Computed values

| Compound | Space group | Case | Functional | Result |
|---|---|---|---|---|
| In2YAlN4 | Cm | - | GGA-PBE | lowest zone-center optical phonon frequency (negative if imaginary) 88.20 cm^-1 |
| AgBiV4O12 | P-1 | at 5 GPa | PBE0 | calculated E_g^dir 2.558 eV |
| RhCo2Ni | P4/mmm | - | PET-OMat-S (machine-learned potential) | G_Hill 98.41 GPa; VRH Young's modulus 233.1 GPa; elastic tensor component C11 294.4 GPa; elastic tensor component C12 12.83 GPa; elastic tensor component C13 80.95 GPa; elastic tensor component C33 177.0 GPa |
| Ga2AlN3 | P63mc | - | mBJ | reciprocal of the direction-averaged inverse hole effective mass 0.700 mₑ |